Simulation summary

ZnGa2PoTe3 (Cm)
functional: DFT (LDA)
remark: doubtful: it includes the strain energy of another functional's geometry
formation energy referenced to the Fmm2 phases of ZnGa₂Po₄ and ZnGa₂Te₄: 1.268 meV/atom